Pb3SeTe2 (space group C2/m) by SCAN -> volume per atom 32.5 Å³/atom
AlGa2InO6 (space group Cm, #8), pressure: 9 GPa by HSE06@PBE -> calculated band gap 3.98 eV